Crystal; Case; Functional; Remark; Result
OH-terminated α-cristobalite SiO2(101) bearing 4.9 single Si–OH groups per square nanometer; "C atom (in a molecule with no bond to the surface; bonded to 3 H and C; one of 3 alike) of intact adsorbed AsEt3, coverage = 0.61/nm2"; PBEsol ΔSCF on r2SCAN+rVV10 geometries; not checked against measurements; core-level C 1s binding-energy shift (relative to C bonded to 3 H and C in gaseous AsEt3) -0.37 eV
non-crystalline Al2O3 carrying 7.2 OH per nm² of surface; C atom (bonded to 2 H and 2 C) of intact adsorbed (3-aminopropyl)triethoxysilane, coverage = 0.45/nm2; PBEsol ΔSCF on r2SCAN+rVV10 geometries; "not checked against measurements; one small patch, and a learned potential made the glass; the surface is metastable, as it has a lower form"; core-level C 1s binding-energy shift (relative to C bonded to 2 H and 2 C in gaseous APTES) 0.01 eV
surface-fluorinated monoclinic HfO2(001) bearing 7.6 bridging fluorine atoms per square nanometer; "C atom (bonded to O and Mo; one of 6 alike) of intact adsorbed Mo(CO)6, coverage = 0.95/nm2"; HSE06 ΔSCF on r2SCAN+rVV10 geometries; "not checked against measurements; one of several forms of this termination; the surface is metastable, as it has a lower form"; core-level C 1s binding-energy shift relative to C bonded to O and Mo in gaseous hexacarbonylmolybdenum 0.22 eV
bare (0001)-oriented β-Si3N4 surface; "C atom (bonded to 3 H and N; one of 8 alike) of intact adsorbed Hf(NMe2)4, coverage = 0.67/nm2"; PBEsol ΔSCF on r2SCAN+rVV10 geometries; "not checked against measurements; the surface is metastable, as it has a lower form; partly dissociated, with a bond stretched by over 18%"; C 1s CLS referenced to C bonded to 3 H and N in free Hf(NMe2)4, average of 8 like atoms 0.34 eV
bare Ru(0001); "C atom (in C6H5S; bonded to H and 2 C) of reacted PhSH (split into C6H5S (on Ru) and H (on Ru)), coverage 0.99 per nm²"; r2SCAN ΔSCF on r2SCAN+rVV10 geometries; "not checked against measurements; other products may be lower"; "core-level C 1s binding-energy shift (relative to C bonded to H and 2 C in gaseous PhSH, C-C 1.39 to 1.40 Å, after adding the adsorbate-free surface's work function) -0.71 eV; initial-state part of the C 1s shift (relative to C bonded to H and 2 C in gaseous PhSH, C-C 1.39 to 1.40 Å, after adding the adsorbate-free surface's work function) 2.21 eV; final-state (screening) part of the C 1s shift (relative to C bonded to H and 2 C in gaseous PhSH, C-C 1.39 to 1.40 Å, after adding the adsorbate-free surface's work function) -2.92 eV"